rhombohedral Ga4CuIr2Sr(11-20) surface [R-3m, rhombohedral], slab thickness = 4.2 Å by GGA-PBEsol (remark: doubtful) → electronic density of states near the Fermi level (within about 0.2 eV) 0.493 states/eV per atom
CaZnAl [Imm2], (100) surface, 9.0 Å film by EV93 (remark: doubtful) → electronic density of states near the Fermi level (within about 0.2 eV) 0.648 states/eV per atom